Calculated properties

crystal, space group, functional, distance from Sn to its farthest first-shell neighbor [Å]
WSnO4, Pnna, HSE, 2.380